First-principles data

Task: estimate the PBE+D3(BJ) result for Hᵢ[0] in ordered Cd₀.₅Zn₀.₅S₀.₅Se₀.₅ (space group P3m1) (36-atom cell, from the pure elements) (remark: doubtful: it includes the strain energy of another functional's geometry).
Answer: formation energy 1.93 eV

Q: What does RPBE give for Mg substituting for Li in NaLiNb2O6 (space group R3) (1 in 4) (remark: doubtful: it includes the strain energy of another functional's geometry)?
A: The substitution energy is 0.03 eV.

Task: estimate the DFT (PBE) result for the (001) surface plane of karrooite (MgO₅Ti₂) (space group Cmcm) (15.2 Å film).
Answer: surface energy 1.07 J/m²

Q: What does hybrid DFT (HSE06) give for ordered AlP₀.₅Sb₀.₅ (space group R3m)?
A: The computed widest gap near the Fermi level is 1.153 eV and the computed gap between filled and empty levels is 1.153 eV.

Task: estimate the DFT (PBEsol) result for a neutral S vacancy (site 1 of 4) in Cd3S2Se (space group P3m1) (36-atom cell).
Answer: mean outward shift of the defect site's first shell of neighbours -0.372 Å and largest shift of a host atom 0.817 Å

Task: estimate the r2SCAN+SOC result for Pt₂Si₂Th (space group P4/nmm).
Answer: density of states within about 0.2 eV of the Fermi level 0.327 states/eV per atom

Q: What does DFT (PBEsol) give for Co_{Ti} in NaO₂Ti (space group R3m) (1 in 7)?
A: The density of states within about 0.4 eV of the Fermi level is 0.384 states/eV per atom, the spin polarisation near the Fermi level is 20.55 %, the net spin moment of the cell is 5.771 μB and the largest spin moment on one atom is 2.012 μB.

Task: estimate the PET-OMAD-S (machine-learned potential) result for the (10-10) surface of HfZr (space group R-3m) (4.5 Å film).
Answer: surface energy 1.60 J/m²

Q: What does PBE+D3(BJ) give for ordered In₀.₅Ga₀.₅Te (space group Pm)?
A: The mean spacing of the layers is 8.470 Å.

Task: estimate the HSE06@PBE result for chalcopyrite InLiSe₂.
Answer: computed widest gap near the Fermi level 2.483 eV and computed gap between filled and empty levels 2.483 eV
Experimentally, InLiSe2 (Pna21) has a band gap of 2.83 eV (298 K).

Task: estimate the GFN1-xTB (tight binding) result for ordered Ge₀.₈Si₀.₂ (space group C2/m).
Answer: computed gap between filled and empty levels 0.197 eV

Task: estimate the PBE+D2 result for a (110)-oriented zinc-blende InSb surface (space group F4̄3m) (11.4 Å film).
Answer: ionization energy 4.50 eV
In the lab, it shows an ionisation energy of 4.77 eV (single crystal, (110) face, photoelectric threshold).

Task: estimate the DFT (PBE) result for In_{Ag} in Ag₂Au (space group P3̄m1) (12.5% In).
Answer: lattice constant a 2.940 Å, lattice constant c 7.299 Å, mean distance from the doped site to its 12 nearest neighbours 2.961 Å and change in volume per atom 2.132 %

Task: estimate the MACE-MPA-0 (machine-learned potential) result for ordered TlInI₀.₂₅Cl₀.₇₅Br (space group I4mm).
Answer: highest zone-centre vibration of the computed cell 115.5 cm⁻¹

Q: What does PW91 give for ordered Ta₀.₅Nb₀.₅N (space group Imm2)?
A: The density of states within about 0.4 eV of the Fermi level is 0.093 states/eV per atom.

Q: What does DFT (PBEsol) give for Si_{Mo}[0] in ordered W₀.₅Mo₀.₅Si₂ (space group P4/mmm) (24-atom cell, from the pure elements)?
A: The formation energy is 5.25 eV.